Calculated properties

GGA-PBEsol predicts that a (0 0 1) slab of Ruddlesden-Popper Ba2SnO4 (I4/mmm, no. 139) (film thickness 19.9 Å) has a calculated band gap Eg of 2.51 eV.